DFT results

According to PBE0, the neutral C vacancy (V$_\text{C}$) in CaCN$_{2}$ (R$\bar{3}$m) (supercell size: 52 atoms) (remark: doubtful) has a calculated max. energy gap near E$_{F}$ of 3.549 eV.